DFT results

| Compound | Space group | Case | Functional | Result |
|---|---|---|---|---|
| Ac2Ti2O7 | Pnma | - | HSE06 | computed energy band gap 4.33 eV |
| orthorhombic iridium phosphide (IrP2) | Fdd2 | wavelength: 630, thickness: 600, diameter: 10, bias: 0.5, gap: HSE06, bands: semilocal | HSE06, with r²SCAN's spin-orbit correction | computed energy gap of the photodiode's absorbing layer 1.13 eV |
| BO | Pnnm | start: r²SCAN | G0W0@r²SCAN | smallest direct quasiparticle gap from G0W0 on top of r2SCAN 7.22 eV; Eg,dir − Eg (G0W0 on r2SCAN) 1.41 eV |
| SrSiO3 | Pm-3m | - | r²SCAN+rVV10 | magnetic moment per atom 0.00 μB/atom |